Calculated properties

## a rearranged form of amorphous HfO2 with F, after adsorbing 6.7 HF per nm², 1.20 nm² cell
r²SCAN+rVV10 results
remark: a rebuilt layer, which a real surface needn't reach; one patch of a glass that a learned potential made
mean length of the intact back bonds to Hf before the modification (lifted surface O bonded to 2 H of the added atoms): 1.955 Å